## zincblende GaSb in F-43m
GGA-PBEsol results
arithmetic mean of the Voigt and Reuss shear moduli: 30.79 GPa
VRH Young's modulus: 77.10 GPa
second-order elastic constant C11: 81.11 GPa
second-order elastic constant C12: 37.22 GPa
second-order elastic constant C44: 38.62 GPa
ν_VRH: 0.252
experiment: shear modulus = 34 GPa (polycrystal, 298 K), Young's modulus = 85 GPa (polycrystal, 298 K), C11 = 88.5 GPa (single crystal, 298 K, adiabatic), C12 = 40.4 GPa (cubic, 298 K), C44 = 43.24 GPa (single crystal, 293 K, ultrasonic), Poisson's ratio = 0.3 (sphalerite)